Simulation summary

| Formula | Symmetry | Method | Result |
|---|---|---|---|
| TmIrSn intermetallic | P-62m | r²SCAN | R(450 nm) 48 %; R(550 nm) 41 %; R(633 nm) 38 %; R(650 nm) 39 % |
| thallium iron chloride TlFe2Cl6 | C2 | r2SCAN+U+rVV10 | maximum local spin magnetic moment μ_spin within a sphere 3.86 Bohr magnetons; energy change from the most favourable altermagnetic order to the most favourable competing order -1.1 meV per magnetic atom |
| cesium lead oxide Cs2PbO2 | P-1 | r2SCAN+rVV10 | 5p orbital population per Cs atom (occupied states) 5.9; band center ε_5p − E_VBM of occupied Cs states -8.21 eV; 6s orbital population per Pb atom (occupied states) 1.5; band center ε_6s − E_VBM of occupied Pb states -6.39 eV; 6p orbital population per Pb atom (occupied states) 1.4; band center ε_6p − E_VBM of occupied Pb states -2.04 eV |
| Y6Ir5Cu intermetallic | Immm | r²SCAN | average volume per atom 20.0 Å3/atom |
| CuIn4 intermetallic | I4/mmm | r²SCAN | ΔH_f -0.03 eV per atom |
| Ba3O2S | P-3m1 | r²SCAN | calculated energy gap 2.31 eV |
| Y3Cu2 intermetallic | Cmmm | r²SCAN | absorption cross section per particle volume (C_abs/V) for a small sphere immersed in water, 400 to 700 nm 25 μm²/μm³; absorption cross section per particle volume (C_abs/V) for a small sphere immersed in water, 700 to 1350 nm 6.9 μm²/μm³ |
| cesium thallium titanium oxide CsTlTiO3 | Cmcm | r²SCAN | average volume of cesium atoms by Bader partitioning 35.0 Å^3; average volume of thallium atoms by Bader partitioning 29.1 Å^3; average volume of titanium atoms by Bader partitioning 7.9 Å^3; average volume of oxygen atoms by Bader partitioning 16.5 Å^3 |
| cerium magnesium phosphide CeMg2P2 | P-3m1 | r²SCAN | interband part of Im ε(ω) at a photon energy of 3 eV 7.4; interband part of Im ε(ω) at a photon energy of 5 eV 12 |
| Ca3In2 intermetallic | C2/c | r²SCAN | absorption cross section per particle volume (C_abs/V) for a small sphere immersed in water, 400 to 700 nm 34 μm²/μm³; absorption cross section per particle volume (C_abs/V) for a small sphere immersed in water, 700 to 1350 nm 5.4 μm²/μm³ |
| Zr2NiPdAg2In2 | P-4m2 | r²SCAN | average volume of zirconium atoms by Bader partitioning 14.5 Å^3; average volume of nickel atoms by Bader partitioning 17.1 Å^3; average volume of palladium atoms by Bader partitioning 20.9 Å^3; average volume of silver atoms by Bader partitioning 19.3 Å^3; average volume of indium atoms by Bader partitioning 18.8 Å^3 |
| C11H18N4O5SZn | P-1 | r2SCAN + spin-orbit coupling | electronic band gap at the r2SCAN+SOC level 4.55 eV |